We ran PBEsol on monoclinic Cr4MoWS4Se8 [Cm, monoclinic] and found that its net magnetization is 0.00 μ_B/atom.